{"compound": "In4NPAs2", "space_group": "Cm", "system": "+1% biaxial strain in the (001) plane", "method": "PBE", "longest In bond length in the first coordination shell [Å]": 2.745, "lattice strain Δd/d0 of the (001) planes [%]": -1.013}
{"compound": "Ga6AlInP8", "space_group": "Pm", "system": "-0.8% uniaxial strain along [010]", "method": "PBE", "longest In bond length in the first coordination shell [Å]": 2.540, "average strain perpendicular to the loading direction [%]": 0.180}
{"compound": "GaIn2AlN2As2", "space_group": "P2", "system": "-1.6% uniaxial strain along [010]", "method": "PBE", "longest In bond length in the first coordination shell [Å]": 2.555, "average strain perpendicular to the loading direction [%]": 0.609}
{"compound": "In2SbCl", "space_group": "Pmn2_1", "system": "+1% uniaxial strain along [010]", "method": "PBEsol", "longest In bond length in the first coordination shell [Å]": 3.215, "average strain perpendicular to the loading direction [%]": -0.262}
{"compound": "AlIn6As7", "space_group": "Cm", "system": "-1.6% uniaxial strain along [100]", "method": "r2SCAN", "longest In bond length in the first coordination shell [Å]": 2.652, "average strain perpendicular to the loading direction [%]": 0.547}
{"compound": "GaInPAs", "space_group": "Pmm2", "method": "PBE", "longest In bond length in the first coordination shell [Å]": 2.634}
{"compound": "In3GaTe2Se2", "space_group": "C2", "system": "-0.8% uniaxial strain along [001]", "method": "r2SCAN", "longest In bond length in the first coordination shell [Å]": 4.584, "average strain perpendicular to the loading direction [%]": 0.325}
{"compound": "LaNiIn2", "space_group": "Cmmm", "method": "PBEsol", "longest In bond length in the first coordination shell [Å]": 2.797}
{"compound": "ordered Sc0.8In0.2N", "space_group": "C2/m", "system": "-1.6% uniaxial strain along [001]", "method": "PBEsol", "longest In bond length in the first coordination shell [Å]": 2.311, "average strain perpendicular to the loading direction [%]": 0.338}
{"compound": "InCd3", "space_group": "Immm", "system": "+0.8% uniaxial strain along [100]", "method": "PBEsol", "longest In bond length in the first coordination shell [Å]": 3.231, "average strain perpendicular to the loading direction [%]": -0.226}
{"compound": "La2Al3In", "space_group": "Pmm2", "method": "PBEsol", "longest In bond length in the first coordination shell [Å]": 2.764}
{"compound": "InSc3YN5", "space_group": "Cm", "system": "-1% biaxial strain in the (010) plane", "method": "PBEsol", "longest In bond length in the first coordination shell [Å]": 2.370, "lattice strain Δd/d0 of the (010) planes [%]": 0.553}
{"compound": "InB2N3", "space_group": "Cmc2_1", "system": "-1.5% biaxial strain in the (100) plane", "method": "PBEsol", "longest In bond length in the first coordination shell [Å]": 2.282, "lattice strain Δd/d0 of the (100) planes [%]": 0.632}
{"compound": "In2ScYN4", "space_group": "Pm", "system": "+3% biaxial strain in the (001) plane", "method": "r2SCAN", "longest In bond length in the first coordination shell [Å]": 2.441, "lattice strain Δd/d0 of the (001) planes [%]": -1.558}
{"compound": "In4BP5", "space_group": "Cm", "system": "-1% biaxial strain in the (001) plane", "method": "r2SCAN", "longest In bond length in the first coordination shell [Å]": 2.564, "lattice strain Δd/d0 of the (001) planes [%]": 0.767}
{"compound": "In2GaPAs2", "space_group": "Immm", "method": "PBEsol", "longest In bond length in the first coordination shell [Å]": 2.866}